crystal & space group & case & theory & remark & result \\
\hline
zincblende Ge$_{0.5}$Si$_{0.5}$ & F-43m & Au$_{Si}$, ordered model, charge +1, no free-carrier scattering, 1e20 defects/cm³ & PBEsol (partly with r2SCAN force constants) + T-matrix and Boltzmann transport & the same calculation in r2SCAN missed its lab check on dopants that give free carriers; rough, as its electronic state depends on the k-points; the real, disordered material conducts heat much less well; the force constants are rough & avg. phonon-defect relaxation rate 1/τ$_{def}$ (f = 0.5 THz) 2.4 ns⁻¹; avg. phonon-defect relaxation rate 1/τ$_{def}$ (f = 1 THz) 790 ns⁻¹; avg. phonon-defect relaxation rate 1/τ$_{def}$ (f = 1.5 THz) 210 ns⁻¹; avg. phonon-defect relaxation rate 1/τ$_{def}$ (f = 2 THz) 140 ns⁻¹; avg. phonon-defect relaxation rate 1/τ$_{def}$ (f = 3 THz) 110 ns⁻¹; avg. phonon-defect relaxation rate 1/τ$_{def}$ (f = 4 THz) 100 ns⁻¹ \\
Si vacancy with added H near the interface of HfO2/SiO2 on Si(001) & - & 3.0 Å into the Si from interface 1, the upper (001) face of Si against SiO2 & HISS & one site in one model; not checked against measurements & energy gain on capture of a free H atom (positive if bound) without change of the charge state -2 2.95 eV \\
a C vacancy near the interface of nitrided SiO2 on the polar faces of 4H-SiC & - & 3.2 Å into the 4H-SiC from interface 2, the C face, (000-1), of 4H-SiC against nitrided SiO2, at a site bonded to 4 Si & HSE06 & one site in one model; includes a wider rearrangement of the stack; the carrier is trapped on other atoms nearby; involves a charge that breaks a bond of the interface's own; this method missed its lab check & effective correlation energy U_eff at charge state 0 1.22 eV; effective correlation energy U_eff at charge state -1 0.63 eV \\
bare GaAs(110) & - & W atom (in F5W; bonded to 5 F, and to As of the surface) of the adsorbed product of the step WF6 → WF5* + F*, coverage 0.74 per nm² & r2SCAN on r2SCAN+rVV10 geometries & the product may have lower forms; less sure, as electrons probably drifted into a level that the hole pulls down & QTAIM charge of W in the presence of the core hole, including the hole's charge 2.60 e; change in adsorbate Bader electron population from the ground state to the core-hole state (overestimates electron transfer) 1.02 \\
SiGe (space group F-43m) doped with 3.7×10²⁰ cm⁻³ Cd occupying 1.56% of the Si sublattice & - & ordered alloy, periodic array of neutral dopants, at the undoped r2SCAN lattice, no spin-orbit coupling & r²SCAN & not checked against measurements & computed undoped band-gap energy E$_{g0}$ 0.774 eV \\
Sn segregated at the fcc Ir Σ5 (310)[001] symmetric tilt GB & - & 1.07 solute atoms per nm² & PBEsol & the same calculation in r2SCAN missed its lab check & min. E$_{seg}$, E(most stable segregation site) − E(most stable site in bulk Ir) -1.25 eV \\
Cl-covered Ru(10-10) (1.1 Cl atoms per nm² on the terrace) & - & etch step *RuO2Cl + *Cl → RuO2Cl2(g) (the Ru is an adatom, and takes Cl from the terrace), 0.92 nm² cell & r2SCAN+rVV10 & r2SCAN+rVV10's magnetism here may be an artefact & zero-point correction to the activation barrier -0.01 eV; ZPVE correction to the reaction energy to the isolated products 0.00 eV \\
non-crystalline Ga-Zn oxide of metal composition Ga:Zn = 1:1 & - & Zn atom (with a share of the trapped electrons; neighbours O at 1.96, 2.01 and 2.21 Å; nearest metal Ga at 2.38 Å; 1.82 Å from the defect) at an O vacancy with one H 4.0 Å away (charge -1; as H on metal; the missing O was bonded to 2 Ga and 2 Zn; the metals nearest to the vacant site are Ga at 1.3 Å, Zn at 1.8 Å, Zn at 2.1 Å, Zn at 3.2 Å and Zn at 3.4 Å) & HSE06 ΔSCF on r2SCAN geometries & not checked against measurements; a learned potential made the glass; metals trap two of the electrons; without the cell's charged background, about 0.2 eV higher per unit of positive charge & zinc 2p core-level binding energy minus its mean value in the film without defects -0.55 eV \\